| Crystal | System | Theory | Remark | Result |
|---|---|---|---|---|
| SnO2 (P42/mnm) with Nb on 3.12% of the Sn sites (8.6×10²⁰ cm⁻³) | periodic array of neutral dopants, at the undoped r2SCAN lattice, no spin-orbit coupling | TASK on r2SCAN geometries | not checked against measurements; dopant states pin the Fermi level, so the carrier count is an estimate | band velocity relative to the undoped band's (corrected for the array's band folding, conduction band, at the level that 0.5 electrons per dopant would reach) 0.98; spectral weight kept by the unfolded band (conduction band, at the level that 0.5 electrons per dopant would reach) 96 %; share of the band on Nb (conduction band, at the level that 0.5 electrons per dopant would reach) 0.3 %; share of the band on the replaced atom before doping (conduction band, at the level that 0.5 electrons per dopant would reach) 1.8 % |
| SiGe (F-43m) with Sb on 3.12% of the Ge sites (7.3×10²⁰ cm⁻³) | ordered alloy, periodic array of neutral dopants, at the undoped r2SCAN lattice, no spin-orbit coupling | LAK on r2SCAN geometries | not checked against measurements | band velocity relative to the undoped band's (corrected for the array's band folding, at the Fermi surface) 1; spectral weight kept by the unfolded band (at the Fermi surface) 93 %; share of the band on Sb (at the Fermi surface) 5.7 %; share of the band on the replaced atom before doping (at the Fermi surface) 1.7 % |
| In2O3 (Ia-3) at a substitutional Si doping level of 1.9×10²¹/cm³ (6.25% of In positions) | periodic supercell, dopant charge state q = 0, site next to 6 O, undoped r2SCAN cell parameters, site point group -3, SOC not included | r²SCAN | not checked against measurements; another form is close in energy, and other methods may prefer it | band velocity relative to the undoped band's (corrected for the array's band folding, at the Fermi surface) 0.97; spectral weight kept by the unfolded band (at the Fermi surface) 93 %; share of the band on Si (at the Fermi surface) 1.1 %; share of the band on the replaced atom before doping (at the Fermi surface) 3.5 % |
| β-Ga2O3 (C2/m) with Ti on 8.33% of the Ga sites (3.2×10²¹ cm⁻³) | periodic array of neutral dopants, site beside 6 O, at the undoped r2SCAN lattice, no spin-orbit coupling | LAK on r2SCAN geometries | not checked against measurements | band velocity relative to the undoped band's (corrected for the array's band folding, conduction band, at the level that one electron per dopant would reach) 0.87; spectral weight kept by the unfolded band (conduction band, at the level that one electron per dopant would reach) 76 %; share of the band on Ti (conduction band, at the level that one electron per dopant would reach) 14 %; share of the band on the replaced atom before doping (conduction band, at the level that one electron per dopant would reach) 4.0 % |
| heavily niobium-doped SnO2 (P42/mnm) with 2.08% tin-site substitution (5.7×10²⁰ cm⁻³) | periodic neutral impurities, r2SCAN lattice of the undoped host, spin-orbit coupling neglected | r²SCAN | not checked against measurements; dopant states pin the Fermi level, so the carrier count is an estimate | band velocity relative to the undoped band's (corrected for the array's band folding, conduction band, at the level that one electron per dopant would reach) 0.97; spectral weight kept by the unfolded band (conduction band, at the level that one electron per dopant would reach) 97 %; share of the band on Nb (conduction band, at the level that one electron per dopant would reach) 0.4 %; share of the band on the replaced atom before doping (conduction band, at the level that one electron per dopant would reach) 1.1 % |
| GaAs (space group F-43m) doped with 8.1×10²⁰ cm⁻³ Ge occupying 3.7% of the As sublattice | periodic neutral impurities, r2SCAN lattice of the undoped host, spin-orbit coupling neglected | HSE06 on r2SCAN geometries | not checked against measurements | band velocity relative to the undoped band's (corrected for the array's band folding, at the Fermi surface) 1.02; spectral weight kept by the unfolded band (at the Fermi surface) 86 %; share of the band on Ge (at the Fermi surface) 9.3 %; share of the band on the replaced atom before doping (at the Fermi surface) 2.7 % |
| 3C-SiC (F-43m) with P on 3.12% of the C sites (1.5×10²¹ cm⁻³) | periodic array of neutral dopants, at the undoped r2SCAN lattice, no spin-orbit coupling | r²SCAN | not checked against measurements | band velocity relative to the undoped band's (corrected for the array's band folding, at the Fermi surface) 1; spectral weight kept by the unfolded band (at the Fermi surface) 94 %; share of the band on P (at the Fermi surface) 3.2 %; share of the band on the replaced atom before doping (at the Fermi surface) 0.9 % |
| Si (Fd-3m) with B on 0.781% of the Si sites (3.9×10²⁰ cm⁻³) | periodic array of neutral dopants, at the undoped r2SCAN lattice, no spin-orbit coupling | LAK on r2SCAN geometries | not checked against measurements | band velocity relative to the undoped band's (corrected for the array's band folding, at the Fermi surface) 0.99; spectral weight kept by the unfolded band (at the Fermi surface) 99 %; share of the band on B (at the Fermi surface) 1.4 %; share of the band on the replaced atom before doping (at the Fermi surface) 0.8 % |